Computed values

Compound; Symmetry; System; Method; Remark; Nearest-neighbor distance averaged over all atoms [angstrom]; Slab thickness between the outermost nuclei [angstrom]; Closest atom–atom distance [angstrom]
MnPt3Cu; Cmcm; (010) surface, 9.2 Å film; r²SCAN; not the ground state; 2.644; 7.252; 2.630
Ni2AuCu(110) surface; P4mm; 3.8 Å slab; GGA-PBEsol; -; 2.376; 2.147; 2.249
ordered LaIn0.5Ga0.5(110) surface; Fm-3m; 16.2 Å slab; r²SCAN; -; 3.315; 13.97; 3.301
MgCd3S3Se; P3m1; (11-20) surface, 4.1 Å film; HSE; -; 2.445; 2.746; 2.366